Calculated properties

TPSS run on Ni4GeSi3 in #146, (0001)-plane biaxial strain: +2.4% finished: average DOS within approximately ±0.2 eV of the Fermi level = 0.356 states/eV per atom
DFT-PBEsol run on Au7Cu in #12, (100)-plane biaxial strain: +1% finished: unit-cell edge length a = 9.860 Å, b lattice parameter = 5.810 Å, cell parameter along the c axis = 5.016 Å, density ρ = 17.82 g cm⁻³, mean nearest-neighbor separation = 2.804 Å, shortest center-to-vertex distance in the Au coordination polyhedron = 2.753 Å
DFT-r2SCAN run on Nb4C3Si MAX phase, -3% uniaxial deformation along [0001], cell otherwise fixed (remark: doubtful) finished: average DOS within approximately ±0.4 eV of the Fermi level = 0.332 states/eV per atom, strain-induced change in total energy = 14.76 meV per atom
PBE+U run on NaTm4CrO8 in #65 finished: V/N = 12.3 Å³/atom
DFT-PBEsol run on NbTa2 in P-3m1 finished: lowest optical phonon frequency at Γ (imaginary shown as negative) = -67.60 cm^-1
DFT (LDA) run on Sr2NbSnO6 in #123, 4 GPa finished: V/N = 12.7 Å³/atom
DFT-PBE run on HfMoC in #62 finished: average DOS within approximately ±0.4 eV of the Fermi level = 0.541 states/eV per atom
DFT-PBE run on WSi3O8 in #5 finished: V/N = 16.8 Å³/atom
DFT-r2SCAN run on HfZrCrN3 in #44 (remark: doubtful) finished: calculated band gap Eg = 0.00 eV
DFT-PBE run on Co in Fm-3m finished: density ρ = 9.022 g cm⁻³, mean nearest-neighbor separation = 2.485 Å, unit-cell edge length a = 3.514 Å, mean bond length between the Co site and its 12 nearest neighbours = 2.485 Å; vs lab value: density 8.8 g/cm³ (fcc, 298 K), a = 3.554 Å (fcc, powder, in Co-W compact annealed at 800 C, X-ray diffraction)
DFT-PBEsol run on MnFeNi6 in #123, (110)-plane biaxial strain: -2.25%, cell clamped out of plane finished: mean nearest-neighbor separation = 2.415 Å, shortest center-to-vertex distance in the Mn coordination polyhedron = 2.417 Å, d_max from Mn to its first coordination shell = 2.472 Å
DFT-PBE run on Rb5AgSe3 in #189 finished: electron effective mass = 0.26 mₑ